Simulation summary

NaSr3RuO6 (R-3c) by r2SCAN -> quadrupole coupling size (Sr) 46.5 MHz, highest NQR line (Sr) 7.69 MHz, field gradient Vzz (Ru) -0.061 ×10²¹ V/m², field gradient's asymmetry (Ru) 0.00, quadrupole coupling size (Ru) 0.674 MHz, highest NQR line (Ru) 0.202 MHz
Sr3Ga3Ge2SbO14 (P321) by r2SCAN -> elastic constant (C11) 154 GPa, elastic constant (C12) 74.8 GPa, elastic constant (C13) 77.0 GPa, elastic constant (C33) 205 GPa, elastic constant (C44) 52.1 GPa, elastic constant (C14) -6.7 GPa
Bi2SiO5 (bismuth metasilicate) (Cmc21) by r2SCAN -> field gradient Vzz (Bi) -48.2 ×10²¹ V/m², field gradient's asymmetry (Bi) 0.42, quadrupole coupling size (Bi) 491 MHz, highest NQR line (Bi) 80.7 MHz, field gradient Vzz (Si) -4.08 ×10²¹ V/m², field gradient's asymmetry (Si) 0.54
CsTiO(AsO4) (Pna21) by r2SCAN -> energy above hull 0.0 meV/atom, cohesive energy 5.14 eV/atom, density 4.49 g/cm³; vs observed: density = 4.511 g/cm³ (single crystal)
Ba4SrAg2 (P21/m) by r2SCAN -> formation energy -0.11 eV per atom
LiBaNb2O6F (I-4m2) by r2SCAN -> volume 14.1 Å³ per atom
Rh4Pt3Zn (C2/m) by r2SCAN -> nearest neighbours (Rh–Pt) 2.68 Å, nearest neighbours (Rh–Zn) 2.69 Å
ZnC4N2S4O8F12 (zinc bis(trifluoromethanesulfonyl)imide) (P21/c) by r2SCAN+rVV10 -> electron effective mass 13.00 electron masses
PuOsGeH2 (Cmcm) by r2SCAN -> magnetic moment 0.00 μB per atom
Sc6Ag5Ga (Cmmm) by r2SCAN -> electrons per atom (filled shells, Sc 3d) 1.8, band centre from the Fermi level (filled shells, Sc 3d) -1.80 eV, electrons per atom (filled shells, Ag 4d) 9.7, band centre from the Fermi level (filled shells, Ag 4d) -5.36 eV, electrons per atom (filled shells, Ga 4s) 1.3, band centre from the Fermi level (filled shells, Ga 4s) -6.46 eV
lanthanum borogermanate stillwellite (P31) by HSE06 -> calculated band gap 6.09 eV
Ni3PtO6 (P21/c) by HSE06 -> calculated gap of one spin 2.68 eV
Co2NiCu (P4mm) by r2SCAN -> quadrupole coupling size (Cu) 0.238 MHz, highest NQR line (Cu) 0.119 MHz
NaZnAs (P4/nmm) by r2SCAN -> electrons per atom (filled shells, Zn 3d) 10, band centre from the valence band top (filled shells, Zn 3d) -7.45 eV, electrons per atom (filled shells, As 4s) 1.8, band centre from the valence band top (filled shells, As 4s) -10.72 eV, electrons per atom (filled shells, As 4p) 4.7, band centre from the valence band top (filled shells, As 4p) -2.58 eV
Fr2Np2O7 (C2/m) by r2SCAN -> electron effective mass 3.80 electron masses
KCu2VSe4 (Ama2) by r2SCAN -> elastic constant (C44) 10.0 GPa, elastic constant (C55) 7.3 GPa, elastic constant (C66) 6.3 GPa